DFT results

| Crystal | Case | Functional | Remark | Work function [eV] |
|---|---|---|---|---|
| Fe2SeTe | sheet | PBE | doubtful | 4.92 |
| MoReSe$_{4}$ | two-dimensional structure, -1.5% biaxial strain in its plane | r2SCAN | - | 4.38 |
| GaSbSe$_{3}$ | two-dimensional structure, +3% biaxial strain in its plane | PBE | - | 4.30 |
| WSe$_{2}$ | two-dimensional structure | r2SCAN | - | 5.21 |
| C | two-dimensional structure, +3% biaxial strain in its plane | rSCAN | doubtful | 4.59 |
| ZrMoS$_{4}$ | two-dimensional structure | RPBE | - | 6.02 |
| NbS2 | sheet, on the lattice of NbSe2 | PBEsol | - | 5.36 |
| ordered Sn$_{0.5}$Ge$_{0.5}$Te$_{2}$ | two-dimensional structure | HSE06 | doubtful: this k-mesh is coarse for a metal | 5.21 |
| TiMoTe$_{4}$ | two-dimensional structure, +2% uniaxial strain along a shortest lattice vector | r2SCAN+rVV10 | doubtful | 5.18 |
| Nb$_{2}$W$_{2}$MoS$_{10}$ | two-dimensional structure | vdW-DF-cx | - | 5.94 |
| TaWS$_{3}$Se | two-dimensional structure, +1% uniaxial strain in its plane, at right angles to a shortest lattice vector | RPBE | doubtful | 5.48 |
| NbWS$_{2}$Se$_{2}$ | two-dimensional structure, +0.75% biaxial strain in its plane | RPBE | doubtful | 5.67 |
| Hf3TaS6Se2 | sheet, +3% biaxial strain in its plane | PBEsol | - | 5.22 |
| WS$_{2}$ | two-dimensional structure, +1.5% uniaxial strain in its plane, at right angles to a shortest lattice vector | r2SCAN | - | 5.88 |
| TaS$_{2}$ | two-dimensional structure | BLYP | - | 5.64 |
| NbMoS$_{4}$ | two-dimensional structure, +1.5% uniaxial strain in its plane, at right angles to a shortest lattice vector, other dimensions held | PBEsol | - | 6.05 |